Simulation summary

| formula | theory | remark | q at EF = E_VBM + Eg/2 [e] | stable charge state, max. [e] | smallest stable q (signed) [e] |
|---|---|---|---|---|---|
| W-substitutional Sc in freestanding ML 2H-WSe2 | dielectric-dependent range-separated hybrid r2SCAN | a further charge may be stable | -1 | 1 | -2 |
| Na on In's site in free-standing monolayer InSe | HSE06 hybrid DFT | a charge is only barely stable; a further charge may be stable | 0.00 | 2 | -2 |